Ca2CuAuGa (Cm) / r2SCAN-L (remark: doubtful: it includes the strain energy of another functional's geometry) / enthalpy of mixing ΔH_mix from the Immm end members Ca2Cu2Ga and Ca2Au2Ga -15.95 meV/atom